Simulation summary

formula, symmetry, case, theory, remark, result
ordered CoNiSi0.75Ge0.25, "Pm, #6", under uniaxial strain of -2% in the [010] direction, DFT (PBE), doubtful, density of states N(E) averaged over approximately E_F ± 0.4 eV 0.757 states/eV per atom
Mo2SbTe3, "P3m1, #156", with the lattice vectors of Bi2SbTe3, PBE+D3(BJ), -, density of states N(E) averaged over approximately E_F ± 0.4 eV 0.953 states/eV per atom; spin polarization P close to the Fermi level 0.10 %; largest atomic spin magnetic moment 0.179 Bohr magnetons
μ-Nb6Fe7, R-3m, +2% biaxial strain in the (0001) plane, DFT (PBEsol), -, density of states N(E) averaged over approximately E_F ± 0.4 eV 1.188 states/eV per atom; spin polarization P close to the Fermi level -7.39 %; largest atomic spin magnetic moment 1.835 Bohr magnetons
Ta3CN2, "P-6m2, #187", -, LAK, -, density of states N(E) averaged over approximately E_F ± 0.4 eV 0.329 states/eV per atom